Calculations on Rh4Tb3Ge13 (Pm-3n, no. 223) with DFT-r2SCAN yield a states at the Fermi level of 0.27 per eV per atom. With DFT-r2SCAN, we obtain for Ga4Pt3TiLa2 (P-4m2, no. 115) a states at the Fermi level of 0.62 per eV per atom. With DFT-r2SCAN, we obtain for GaNiCu2S4 (I-42m, no. 121) a states at the Fermi level of 0.37 per eV per atom. Calculations on GaZn2Ir2NiZr3 (Amm2, no. 38) with DFT-r2SCAN yield a states at the Fermi level of 0.64 per eV per atom.